Computed values

With r2SCAN+rVV10, we obtain for the reaction Hf* + 4 F* + 2 Hacac(g) → Hf vacancy + HfF2(acac)2(g) + 2 HF(g) at a top Hf atom (originally bonded to 6 F) on amorphous HfF₄ (1.39 nm² surface cell) (remark: this method missed its lab check on which materials etch; one site of one small amorphous model) an overall energy of reaction per atom etched of 2.42 eV. Calculations on the reaction Mg* + 2 F* + DME(g) → Mg vacancy + MgF2(DME)(g) (DME = 1,2-dimethoxyethane) at a top Mg atom (originally bonded to 5 F) on (110) surface of MgF₂ (1.58 nm² surface cell) with rev-vdW-DF2//r2SCAN+rVV10 (remark: not checked against measurements) yield an overall energy of reaction per atom etched of 3.83 eV. Calculations on the reaction Al* + 3 F* + TMEDA(g) → Al vacancy + AlF3(TMEDA)(g) (TMEDA = tetramethylethylenediamine) at a top Al atom (originally bonded to 4 F and 2 O) on amorphous AlOF (in a rebuilt form of the surface, 1.39 nm² cell) with r2SCAN+rVV10 (remark: not checked against measurements; one site of one small amorphous model) yield an overall energy of reaction per atom etched of 3.28 eV. With ωB97M-V//r2SCAN+rVV10, we obtain for the reaction Hf* + 4 F* + 4 HBr(g) → Hf vacancy + HfBr4(g) + 4 HF(g) at a top Hf atom (originally bonded to 5 F and 1 O) on a-HfO₂ with an areal fluorine density of 6.7×10¹⁴ cm⁻² (1.19 nm² surface cell) (remark: r2SCAN+rVV10 missed its lab check on which materials etch; one patch of a glass that a learned potential made; the surface is metastable, as it has a lower form) an overall energy of reaction per atom etched of 5.26 eV. With ωB97M-V//r2SCAN+rVV10, we obtain for the reaction Mg* + 2 Cl* + 2 Hhfac(g) → Mg vacancy + Mg(hfac)2(g) + 2 HCl(g) at a top Mg atom (originally bonded to 5 Cl) on (101̄4) surface of MgCl₂ (1.56 nm² surface cell) (remark: r2SCAN+rVV10 missed its lab check on which materials etch) an overall energy of reaction per atom etched of 1.93 eV. With r2SCAN+rVV10, we obtain for the reaction Zr* + 4 F* + Hhfac(g) → Zr vacancy + ZrF3(hfac)(g) + HF(g) at a top Zr atom (originally bonded to 6 F) on amorphous ZrF4 (1.39 nm² cell) (remark: this method missed its lab check on which materials etch; one site of one small amorphous model) an overall energy of reaction per atom etched of 2.89 eV. With ωB97M-V//r2SCAN+rVV10, we obtain for the reaction Zn* + 2 F* + 2 H2O(g) → Zn vacancy + Zn(OH)2(g) + 2 HF(g) at a top Zn atom (originally bonded to 4 F and 1 O) on fluorinated wurtzite ZnO(101̄0) with 11.9 F/nm² (1.34 nm² surface cell) (remark: r2SCAN+rVV10 missed its lab check on which materials etch; the surface is metastable, as it has a lower form) an overall energy of reaction per atom etched of 3.31 eV. Calculations on the reaction Sn* + 4 F* + H(Me2amd)(g) → Sn vacancy + SnF3(Me2amd)(g) + HF(g) (Me2amd = N,N'-dimethylacetamidinate) at a top Sn atom (originally bonded to 6 F) on (001) surface of SnF₄ (1.65 nm² surface cell) with rev-vdW-DF2//r2SCAN+rVV10 (remark: r2SCAN+rVV10 missed its lab check on which materials etch) yield an overall energy of reaction per atom etched of 2.64 eV.